Calculated properties

r²SCAN+rVV10 predicts that one NH3 molecule in SiO2 glass of ordinary density modelled by the bond-switching method (guest at the saddle point in one glass model's migration bottleneck, inside a ring with 7 Si and 7 O members, centred 2.33 Å from the nearest atom before gas insertion, tightest contact H to O 1.99 Å) (remark: the glass is a bond-switching model) has an ω_harm of the guest (highest mode, fixed host) of 3650 cm^-1, a 2nd highest harmonic frequency from the guest-only partial Hessian of 3630 cm^-1, a 3rd largest harmonic wavenumber of the guest species with the host immobilized of 3530 cm^-1, a harmonic wavenumber ν̃ of the 4th highest guest mode in a rigid glass matrix of 1670 cm^-1, a harmonic wavenumber ν̃ of the 5th highest guest mode in a rigid glass matrix of 1650 cm^-1 and a harmonic wavenumber ν̃ of the 6th highest guest mode in a rigid glass matrix of 1160 cm^-1. HISS predicts that the Cl_C–Va_C pair in 4H-SiC (C(k) and C(k) sites, total magnetization 0 μ_B (q = +3) and 1 μ_B (q = +2), metastable structure at q = +3) (remark: this method missed its lab check) has a trap level Et − Ev (3+/2+) of 1.28 eV and a trap depth Ec − Et (3+/2+) of 2.40 eV.